First-principles data

With PBE0, we obtain for TlYbSe2 (P63/mmc) (remark: 4f levels left out) a calculated E_g^dir of 3.373 eV.

Calculations on Mg2Zn3S2Te3 (R3m) with evGW@r2SCAN yield a calculated E_g^dir of 2.218 eV.

With SCAN, we obtain for Al6As5P (R3, No. 146) (using the Ga6PAs5 cell parameters) a calculated E_g^dir of 2.343 eV.

With HSE12s, we obtain for Ge2HfO8Ti (Imm2, No. 44) (+1.5% biaxial strain parallel to (001)) a calculated E_g^dir of 3.839 eV.